Computed values

crystal & space group & functional & result \\
\hline
NdSmGa$_{2}$O$_{6}$ & P2$_{1}$/m & r2SCAN meta-GGA & ρ 7.68 g cm⁻³; energy above the convex hull of competing phases 8 meV atom⁻¹ \\
Al4Ge3O12 & I222 & r2SCAN meta-GGA & total magnetic moment per atom 0.0 μB/atom \\